ωB97X-D3(BJ) gives the gas-phase HfF$_4$ + Al(CH$_3$)$_3$ ligand-exchange product complex before dissociation into Hf(CH$_3$)F$_3$ and Al(CH$_3$)$_2$F (singlet) a Hf-F bond length (bond that breaks during the reaction) of 2.13 Å, a MBO(Hf–F) for the bond broken during the reaction of 0.45, an Al-C bond length (bond that breaks during the reaction) of 4.17 Å, a MBO(Al–C) for the bond broken during the reaction of 0.00, a r_Hf–C (bond formed during the reaction) of 2.19 Å and a Mayer bond order of the Hf–C bond formed in the reaction of 1.10. ωB97X-D3(BJ) gives gaseous HfF2(NMe2)2 (name: bis(dimethylamido)difluorohafnium) a r(Hf-F) (center to ligand) of 1.940 Å, a shortest distance from the central hafnium atom to a ligand nitrogen atom of 2.015 Å, a max. central atom-ligand distance d(Hf-N) of 2.021 Å, an angle subtended at Hf by two F atoms of 112 °, a smallest angle between Hf–F and Hf–N bonds at the same Hf atom of 108 ° and a θ$_{max}$(F–Hf–N) of 111 °. PBE0-D3(BJ) gives gaseous HfF4(NCMe) (NCMe: acetonitrile) a r(Hf-F) between the central atom and the ligand of 1.907 Å, a r(Hf-N) between the central atom and the ligand of 2.408 Å, an intrinsic atomic orbital charge on the central Hf of 1.90 e and a net Bader charge on the Hf center of 2.83 e. PBE0-D3(BJ) gives gaseous HfF4 a r(Hf-F) between the central atom and the ligand of 1.887 Å, an intrinsic atomic orbital charge on the central Hf of 1.99 e and a net Bader charge on the Hf center of 2.82 e. ωB97X-D3(BJ) gives gaseous HfF(OH)2⁻ (singlet, anion of: fluorodihydroxohafnium) a hafnium–fluorine distance of 1.960 Å, a r(Hf-O) (center to ligand) of 1.991 Å, a θ(F–Hf–O) of 118 ° and an angle subtended at Hf by two O atoms of 119 °. PBE0-D3(BJ) predicts that gaseous HfF(NMe2)3 has a r(Hf-F) between the central atom and the ligand of 1.934 Å, a r(Hf-N) between the central atom and the ligand of 2.020 Å, an intrinsic atomic orbital charge on the central Hf of 1.49 e and a net Bader charge on the Hf center of 2.51 e. ωB97X-D3(BJ) gives the gas-phase insertion reaction of SiH$_2$ with HfF$_4$ giving Hf(SiH$_2$F)F$_3$ a d(Hf–F) of the broken bond in the product of 3.58 Å, a product Mayer bond order for the broken hafnium–fluorine bond of 0.02, a Hf–Si internuclear separation for the product's new bond of 2.73 Å, a MBO of the newly formed Hf–Si bond in the product of 0.93, a Si–F internuclear separation for the product's new bond of 1.62 Å and a MBO of the newly formed Si–F bond in the product of 1.04. PBE0-D3(BJ) predicts that gaseous HfF2Cl2 has a r(Hf-F) between the central atom and the ligand of 1.876 Å, a r(Hf-Cl) between the central atom and the ligand of 2.317 Å, an intrinsic atomic orbital charge on the central Hf of 1.63 e and a net Bader charge on the Hf center of 2.63 e.